Computed values

Within CCSD(T)//ωB97X-D3(BJ), the gas-phase dissociative electron attachment e⁻ + SeMePh → SePh + CH3⁻ (remark: not checked against measurements) is found to have a thermochemical threshold energy at 0 K of 2.47 eV.
Within r2SCAN-D4//ωB97X-D3(BJ), the gas-phase dissociative ionization e⁻ + Hf(OMe)4(PMe3) → Hf(OMe)3(PMe3) + OCH3⁺ (rearranged) + 2 e⁻ (remark: not checked against measurements) is found to have a thermochemical threshold energy at 0 K of 12.21 eV.
the gas-phase dissociative electron attachment e⁻ + Y(OH)(OEt)2 → Y(OH)(OEt) + OEt⁻ was studied in PBE0-D3(BJ)//ωB97X-D3(BJ) (remark: not checked against measurements), where its thermochemical threshold energy at 0 K equals 3.01 eV.
the gas-phase ion-pair formation e⁻ + SiMe3(NEtMe) → SiMe2(NEtMe)⁺ + CH3⁻ + e⁻ was studied in CCSD(T)//ωB97X-D3(BJ) (remark: not checked against measurements), where its thermochemical threshold energy at 0 K equals 9.17 eV.